Crystal & Symmetry & Case & Functional & Density of states within about 0.2 eV of the Fermi level [states/eV per atom] \\
\hline
Au$_4$CuBi$_4$ & I-42m, #121 & P = 4 GPa & r²SCAN & 0.440 \\